Simulation summary

DFT-r2SCAN run on Zr4CoCu3 [Pmm2] finished: V_zz(Co) = 4.74 ×10²¹ V/m², η of the EFG at Co = 0.27, Co quadrupolar coupling magnitude = 48.1 MHz, highest zero-field quadrupole resonance frequency of the Co nuclei = 10.2 MHz
DFT-r2SCAN run on CaHgO2 [R-3m] finished: electron band mass = 0.63 m_e
DFT-r2SCAN run on monoclinic ScTa2C2 [C2/c] finished: perceptual lightness L* = 74, CIE a* = 2, CIE b* = 6, chroma (C*_ab) = 6
r2SCAN + SOC run on tetragonal Ti2V2Ni [I4/mmm] finished: orbital moment of V for c-axis magnetisation = -0.008 μB, orbital moment μ_L of V with magnetisation parallel to [1 −1 0] = -0.008 μB
r2SCAN+rVV10 run on monoclinic Sr3Ac2UP6 [C2/m] finished: P 3p orbital occupancy per atom = 4.1, occupied P 3p band centre relative to the VBM = -1.23 eV
DFT-r2SCAN run on tetragonal MoPt2 [I4/mmm] finished: C_abs/V of a small sphere in water (400–700 nm) = 11 μm²/μm³, C_abs/V of a small sphere in water (700–1350 nm) = 2.7 μm²/μm³
DFT-r2SCAN run on BaZrGe2O7 [C2] finished: formation energy per atom = -2.62 eV atom⁻¹
DFT-HSE06 run on rhombohedral Sc3RhS6 [R-3] finished: calculated smallest valence-to-conduction band separation at the same k-point = 1.67 eV, calculated SOC-corrected band gap = 1.41 eV
DFT-r2SCAN run on orthorhombic CaYCuS3 [Pnma] finished: ΔE(VB1–VB2) = 0.00 eV
DFT-r2SCAN run on monoclinic Sc2RuSi2 [C2/m] finished: stiffness coefficient c44 = 71.9 GPa, stiffness coefficient c55 = 73.6 GPa, stiffness coefficient c66 = 94.5 GPa, stiffness coefficient c15 = -8.8 GPa, stiffness coefficient c25 = 0.9 GPa, stiffness coefficient c35 = 20.4 GPa
DFT-r2SCAN run on monoclinic ordered In1.5Ga3.5Sn [P2/m] finished: average Bader volume per In atom = 24.4 Å3, average Bader volume per Ga atom = 20.5 Å3, average Bader volume per Sn atom = 28.5 Å3
DFT-r2SCAN run on trigonal Sc3ZrC2Te2 [P3m1] finished: Sc 3d orbital occupancy per atom = 1.8, Zr 4d orbital occupancy per atom = 2.9, C 2p orbital occupancy per atom = 3.5, occupied C 2p band centre relative to E_F = -2.45 eV, Te 5s orbital occupancy per atom = 1.7, occupied Te 5s band centre relative to E_F = -12.00 eV
r2SCAN+U run on MgV6O15 [Cm] finished: current spin polarization = 100 %
DFT-r2SCAN run on monoclinic Ba2Co2P2N [C2/m] finished: N quadrupolar coupling magnitude = 0.588 MHz, highest zero-field quadrupole resonance frequency of the N nuclei = 0.580 MHz
r2SCAN+rVV10 run on triclinic C10H8F5O4Re [P-1] finished: calculated min. direct gap (incl. SOC) = 2.37 eV
r2SCAN + SOC run on monoclinic Ca2MgSb2 [P21/c] finished: r2SCAN gap with SOC = 1.00 eV